DFT results

Task: estimate the PBEsol on HSE06 geometries result for substitutional boron on the silicon site (BSi) in 4H-SiC [P6_3mc, #186] (4H polytype, charge 0, spin 1/2, on the hexagonal site of Si, about Cs symmetry, nucleus: C with 1 B at 1.66 Å and 3 Si at 1.90 to 1.92 Å, 3.14 Å from the atom with the most spin).
Answer: isotropic ¹³C hyperfine coupling a 5.32 MHz, axial ¹³C hyperfine coupling b (A∥ = a + 2b) 3.90 MHz and net spin on the atom (in its Voronoi cell) 0.036 electrons